Simulation summary

compound  space group  case  experiment  method  remark  result
KGdCuO₃  C2/m  -  -  Boltzmann equation in r²SCAN+U  without scattering by spins  ratio of κ_ph along the most conductive direction to that along the least conductive (300 K, Boltzmann equation, r²SCAN+U) 4.00; r2SCAN+U BTE phonon thermal conductivity κ_ph in the direction of poorest heat conduction at 300 K 2.08 W m-1 K-1; r2SCAN+U direction-averaged lattice thermal conductivity κ_L at 300 K 5.64 W m-1 K-1
Y₃GaS₆  Cmc2₁  -  -  r²SCAN+rVV10  -  mean atomic volume 22.6 Å3/atom
Y₂Zr₂Rh  I4/mmm  start: PBEsol  -  G0W0@PBEsol  -  G0W0/PBEsol hot-electron lifetime at 2 eV 3.08 fs; hot-electron inelastic scattering length at 2 eV by G0W0 starting from PBEsol 0.8 nm; inelastic lifetime τ of 2 eV holes from PBEsol-based G0W0 2.6 fs; hole IMFP at 2 eV from PBEsol-based G0W0 0.9 nm; hot-electron inelastic scattering length at 5 eV by G0W0 starting from PBEsol 0.3 nm
NiCuAl  P4mm  -  -  r²SCAN, from the optical spectrum  -  intraband plasma energy ħω_p 6.30 eV
W₃B  Cmcm  -  -  DFT (r2SCAN)  -  width of the hyperbolic energy window 0.00 eV; C* value in CIELAB colour space 2; L* value 79; a* value 0.00; b* 2; smallest principal plasma frequency ħω_p 3.82 eV
ZnZr₈N₄(110) slab  I4/m  -  -  DFT (r2SCAN)  -  surface energy σ 1.85 J m⁻²
Tl₂SnTeSe₄  I4/mcm  -  -  an independent-particle absorption spectrum (r²SCAN+rVV10, shifted to HSE06's gap)  -  theoretical absorption onset relative to the band gap 0.03 eV; birefringence (λ = 589 nm) 1.753; refractive index at 589 nm 4.88
Al₂GeO₅  Cmcm  -  -  DFT (r2SCAN)  -  compression modulus 217 GPa
calcite-type FeBO₃  -  -  shear modulus = 115.1 GPa (trigonal, 298 K, Hill average from measured single-crystal stiffnesses, Brillouin scattering)  r²SCAN+rVV10  -  shear modulus 104 GPa; E-modulus 266 GPa
Tl₃Cu₃Ta₂S₈  C2  -  -  r²SCAN+rVV10  -  mean atomic volume 23.8 Å3/atom
tetragonal SrBi₄Ti₄O₁₅  -  -  -  DFT (r2SCAN)  -  theoretical Kane energy at the minimum direct band gap 0.01 eV
YFe₅B₂  Immm  -  -  r²SCAN+DMFT at 600 K with a fixed double counting  -  relative change in resistivity for a tenfold reduction in the assumed scattering rate 10 %; DMFT power factor in the paramagnetic state at 600 K 0.0 μW/(cm K²); electronic thermal conductivity κ_e in the paramagnetic state at 600 K from DMFT 15.2 W m-1 K-1
Sc3SnSb2  Cmcm  -  -  DFT (r2SCAN)  -  ΔH_f -0.96 eV atom⁻¹
Sc₄AsTe₃  Cmmm  -  -  DFT (r2SCAN)  -  mean atomic volume 24.3 Å3/atom
ordered CaSiAs₀.₅P₁.₅(101) slab  C2  -  -  DFT (r2SCAN)  -  surface energy σ 0.73 J m⁻²
cubic spinel AgIn₅S₈  F4̄3m  -  AgIn5S8 (Fd-3m): band gap = 1.8 eV (Pt-loaded photocatalyst); AgIn5S8 (spinel, Fd-3m): density = 4.85 g/cm³ (experimental, not X-ray)  hybrid DFT (HSE06)  -  theoretical lowest direct bandgap 1.03 eV; theoretical electronic band gap E_g with SOC included 0.97 eV; D_calc 4.85 g/cm3; formation energy with respect to competing phases -3 meV/atom